Simulation summary

- PtTeS/MoS2 heterobilayer: r²SCAN+rVV10 binding energy between the layers 16.22 meV/Å², interlayer spacing 3.384 Å, interface dipole 0.088 eV
- GaP(110) covered by ZrW2(110): r²SCAN+rVV10 (remark: this method failed a lab check: work of separation) work of interfacial separation 3.68 J m-2
- Ni(001) coating on LiAlO2(100) (γ-LiAlO2 structure): r²SCAN+rVV10 with HSE06 band edges E_c − E_F at the interface 2.71 eV
- Na(110) on ZrO2(100) (polar orthorhombic hafnia structure): r²SCAN+rVV10 (remark: this method failed a lab check: a work of adhesion's change between two substrates) work of separation (WoS) 0.89 J m-2, work of adhesion (capped at twice the metal surface energy) 0.53 J m-2, angle of contact 0 °
- F-43m BN(110) on Fm-3m TiN(100): r²SCAN+rVV10 (remark: carriers leaked into the film; this method missed its lab check) clamped-ion relative permittivity of the film in the thickness direction 4.48
- crystalline Pt3Mo/amorphous Al2O3, with 4.5 O/nm² at the interface: r²SCAN with HSE06 band edges (remark: a learned potential made the glass; doubtful) E_F − E_v at the interface 2.627 eV
- P-6m2 ZrTe(10-10) on P63/mmc Mo2GaC(0001): r²SCAN+rVV10 work of interfacial separation 2.28 J m-2, shortest nearest-neighbour distance across the interface 2.69 Å, contact potential difference Φ(ZrTe) − Φ(Mo2GaC) -0.17 eV
- crystalline VN/amorphous HfO2, with 2 O/nm² at the interface: r²SCAN with HSE06 band edges (remark: a learned potential made the glass; doubtful) E_F − E_v at the interface 3.238 eV
- CdZnTe2(112) [zincblende (110)] covered by ZrSiO4(110): r²SCAN+rVV10 work of interfacial separation 0.56 J m-2, shortest nearest-neighbour distance across the interface 2.00 Å, interface dipole 0.16 eV
- V3Ge on GaN(000-1): r²SCAN with HSE06 band edges (remark: this method failed its lab check) E_c − E_F at the interface 0.89 eV, E_F − E_v at the interface 2.27 eV
- Pm-3m PrCd(100) on P63mc GaN(11-20): r²SCAN+rVV10 shortest nearest-neighbour distance across the interface 2.30 Å, interface dipole -1.79 eV
- R-3c LaCuO3(01-12) on C2/m As2Te3(001): r²SCAN+rVV10 with HSE06 band edges (remark: this method failed a lab check: a barrier's change between two metals on one substrate) E_c − E_F at the interface 0.55 eV, E_F − E_v at the interface 0.11 eV
- P-6m2 InSe(0001) on P-3m1 SnSe2(0001): r²SCAN+rVV10 with HSE06 band edges VBO (InSe − SnSe2) 0.87 eV, CBO (InSe − SnSe2) 0.70 eV
- Cu2O(111)/LiNbO2(0001) interface: r²SCAN+rVV10 with HSE06 band edges VBO (Cu2O − LiNbO2) -1.32 eV, CBO (Cu2O − LiNbO2) -1.73 eV
- SnO(001)/YN(100) interface: r²SCAN+rVV10 with HSE06 band edges VBO (SnO − YN) -0.02 eV, CBO (SnO − YN) -0.84 eV
- YCuS2(100) covered by TaTe4(100): r²SCAN+rVV10 (remark: this method failed a lab check: work of separation) work of interfacial separation 0.46 J m-2